{"formula": "CaZnSn", "sg": "#216", "xc": "MS1", "density of states N(E) averaged over approximately E_F ± 0.2 eV [states/eV per atom]": 0.129}
{"formula": "TaMoRu3Co3", "sg": "#99", "xc": "HSE06 hybrid DFT", "density of states N(E) averaged over approximately E_F ± 0.2 eV [states/eV per atom]": 0.379}
{"formula": "Hf2WN3", "sg": "#71", "xc": "HSE03+SOC", "density of states N(E) averaged over approximately E_F ± 0.2 eV [states/eV per atom]": 0.247}
{"formula": "BaPd2Ge", "sg": "#166", "xc": "DFT-LDA", "density of states N(E) averaged over approximately E_F ± 0.2 eV [states/eV per atom]": 0.591}
{"formula": "SnCu", "sg": "#166", "xc": "r2SCAN+rVV10", "density of states N(E) averaged over approximately E_F ± 0.2 eV [states/eV per atom]": 0.333, "energy difference ΔE with respect to the P63/mmc phase [meV per atom]": 198.7}
{"formula": "Hf2NbAs", "sg": "#123", "xc": "rSCAN", "density of states N(E) averaged over approximately E_F ± 0.2 eV [states/eV per atom]": 0.518, "average Fermi velocity [10⁵ m/s]": 4.429}
{"formula": "MoBiAs", "sg": "#12", "xc": "optB86b-vdW", "density of states N(E) averaged over approximately E_F ± 0.2 eV [states/eV per atom]": 0.722}
{"formula": "WAu", "sg": "#67", "xc": "mBEEF", "density of states N(E) averaged over approximately E_F ± 0.2 eV [states/eV per atom]": 0.561, "average Fermi velocity [10⁵ m/s]": 5.294}